Computed values

1. O(2×2)/Ru(0001) surface with hcp-site O at 1/4 ML coverage, C atom (bonded to 2 H and 2 C; 1.5 Å above the adsorbate-free surface's top heavy atom) of intact adsorbed butanal, adsorption density 0.99 nm⁻²: PBEsol ΔSCF on r2SCAN+rVV10 geometries (remark: its lab check passed, but had no case like this) C 1s core-level binding energy relative to EF (calibrated against one experimental peak) 284.28 eV
2. gas-phase electron-impact dissociative ionization e + TeOBr₂ → TeOBr⁺ + Br + 2e: ωB97M-V//ωB97X-D3(BJ) (remark: not checked against measurements) thermochemical threshold Eth(0 K) 11.01 eV
3. rock salt GaN with Li on 4.17% of the cation sites and Zr on 8.33% of the cation sites, stress-free, one quasi-random Ga42Zr4Li2N48 cell: r2SCAN+rVV10 (remark: not checked against measurements) unit-cell dimension a 4.259 Å
4. MoSi₂ (molybdenum disilicide) (I4/mmm, No. 139), suspended (110)-oriented film, 0.45 nm in thickness,, thickness of 2 atomic planes: PBEsol on rescaled r2SCAN geometries density of states at the Fermi level 0.655 states/(eV atom)
5. layer of adsorbed C5H7O2 on a Rh(211) slab, 1.07 nm² cell, acac: acetylacetonate: rev-vdW-DF2 (remark: not checked against measurements; a forced packing, past saturation) average formation energy ΔE_form per adsorbed species at 5.6 adsorbates/nm², with gaseous CH₄, H₂O and H₂ as references 5.82 eV
6. β-Si₃N₄(0001) (6.0 NH₂/nm², 6.0 NH/nm²), Br atom (no bond to the surface; accepting 4 H bonds from N) of reacted HBr (split into Br (with no bond to the surface) and H (on N)), adsorption density 0.67 nm⁻²: r2SCAN ΔSCF on r2SCAN+rVV10 geometries (remark: its lab check passed, but had no case like this; other products may be lower) Br 3d5/2 BE (vs. E_vac of the adsorbate-free surface, one-point calibration to experiment) 71.19 eV
7. single Mg atom on freestanding h-BN monolayer with a 21.8° tilt grain boundary of pentagon-heptagon (5-7) pairs containing B-B bonds, adsorbed from below: r2SCAN+rVV10 Bader charge on the Mg atom 0.08 e, Hirshfeld-partitioned spin magnetization on Mg 0.00 μB, total magnetic moment 0 μB, nearest-neighbor Mg–B distance 3.79 Å, nearest-neighbor Mg–N distance 3.88 Å
8. (100) face of bare copper, ordered monolayer of the thiol C12H10S (R-SH → RS* + ½ H2, R = biphenyl-4-yl), 5.26 molecules/nm², 2 per cell: rev-vdW-DF2 (remark: this kind of calculation missed its lab check; without the metal adatoms that real thiolates bind) adlayer thickness from the outermost atom of the uncoated surface to that of the adsorbates, disregarding hydrogen 10.3 Å
9. amorphous InGaZnO4 of low density (5.24 g/cm³), O atom (neighbours Ga at 1.80 Å (which has 3 O), Zn at 1.90 Å (4 O), In at 2.12 Å (5 O); 2.81 Å from the defect) at an O vacancy holding one H (charge +1; as H on metal; the missing O was bonded to 2 Ga and 1 Zn; nearest metals Ga at 1.8 Å, Ga at 1.9 Å, Zn at 2.6 Å, Zn at 3.0 Å and Zn at 3.2 Å): r2SCAN ΔSCF (remark: not checked against measurements; a learned potential made the glass; without the cell's charged background, about 0.2 eV higher per unit of positive charge) O 1s XPS binding energy shift vs. the mean over O atoms in the defect-free film 0.16 eV
10. the reaction Sc(N(CH3)2)* + H* → Sc* + HN(CH3)2* on Al/Sc-terminated Al3Sc(111): r2SCAN+rVV10//rev-vdW-DF2 (remark: this method puts whole depositions too far uphill) ΔE of reaction with adsorbates at infinite separation 1.10 eV
11. amorphous oxide with a metal composition of In:Ga:Zn = 10:1:1, O atom (bonded to 2 In and 1 Ga; 3.97 Å from the defect) at interstitial H (charge -1; as a hydroxyl; nearest metals In at 2.6 Å, In at 2.6 Å, In at 2.6 Å, In at 2.7 Å and In at 3.4 Å): HSE06 on r2SCAN geometries (remark: such values missed their lab check; a learned potential made the glass; it may ionize in a larger cell; metals trap two of the electrons, and in HSE06 such forms are almost never as stable as charge +1) NQCC C_Q for ¹⁷O 4.83 MHz
12. amorphous TiO2 with 4.1 OH per nm², carrying the product of O-H* + Ru(EtCp)2 → O-Ru(EtCp)* + EtCpH, reaction Ru(EtCp)* + H2 → RuH(EtCp)* + H* (with that H on an atom that held the fragment), 1.46 nm² cell, gas at 10 Pa: transition-state theory on r2SCAN+rVV10 (remark: not checked against measurements; includes a rearrangement of the surface; one patch of a glass that a learned potential made; the adsorbed molecule has a nearly broken bond; the product can fall back, so it assumes a further step that takes 1 s) base-10 logarithm of the per-site net rate in s⁻¹ at 150 °C, assuming no competing reactions -4.3, base-10 logarithm of the per-site net rate in s⁻¹ at 250 °C, assuming no competing reactions -5.5, base-10 logarithm of the per-site net rate in s⁻¹ at 350 °C, assuming no competing reactions -6.3, base-10 logarithm of the per-site net rate in s⁻¹ at 450 °C, assuming no competing reactions -6.9
13. cubic yttrium(III) oxide (Ia3̄, No. 206), N on the O site (N_{O}), charge +2, spin 1/2, about C1 symmetry, nucleus: O with 4 Y at 2.17 to 2.35 Å, 4.65 Å from the atom with the most spin: HSE06 Fermi contact hyperfine coupling a_iso of ¹⁷O -1.93 MHz, anisotropic ¹⁷O hyperfine coupling constant b (A∥ = a + 2b) -1.12 MHz, electric quadrupole interaction constant eQV_zz/h of O-17 -0.82 MHz, asymmetry parameter η 0.62, spin-up minus spin-down electron count in the atom's Voronoi cell 0.006 electrons, p contribution to the site's PAW-sphere spin magnetisation 0.005 electrons
14. one Sc atom on free-standing monolayer h-BN with a single B vacancy whose 3 rim atoms are replaced by O, at the saddle point for penetration through the sheet: r2SCAN+rVV10 structural deformation energy of the sheet 3.82 eV
15. clean (001) surface of monoclinic WO₃, ordered monolayer of the amine C18H39N (R-NH2 → RNH2*, R = octadecyl): optB88-vdW on rev-vdW-DF2 geometries (remark: not checked against measurements; a small difference, which magnifies errors) energy change per molecule added on taking the packing density from 1.84 to 3.69 per nm² (negative if energy is released) -3.9 eV
16. gaseous n-C3F7OCF=CF2⁻, doublet, anion of: perfluoro(propyl vinyl ether): ωB97X-D3(BJ) shortest distance between bonded carbon and fluorine atoms 1.330 Å, maximum bond length d_max(C–F) 1.397 Å, shortest C–C bond length 1.465 Å, maximum carbon-carbon bond distance 1.561 Å, shortest distance between bonded carbon and oxygen atoms 1.328 Å, maximum bond length d_max(C–O) 1.461 Å